Computed values

According to HSE06 + SOC, electrons as charge carriers in YWN3 [#15] has a Seebeck coefficient at 600 K (doping 1e+18 per cm³) of -746 μV/K, a Seebeck coefficient at 600 K (doping 1e+19 per cm³) of -548 μV/K, a Seebeck coefficient at 600 K (doping 1e+20 per cm³) of -350 μV/K and a Seebeck coefficient at 600 K (doping 1e+21 per cm³) of -158 μV/K.